First-principles data

Crystal	Symmetry	Method	Cell volume per atom [Å3/atom]
Sc$_{7}$Pt$_{2}$Se$_{2}$	Imm2	r2SCAN	20.7